DD-RSH-CAM predicts that substitutional Au on the Pb site in galena (lead sulphide) [Fm$\bar{3}$m, #225] has a r$_{min}$(Au–S), charge state q = -1 of 2.34 angstrom and a distance of the Au atom from the lattice site, charge -1 of 1.35 angstrom.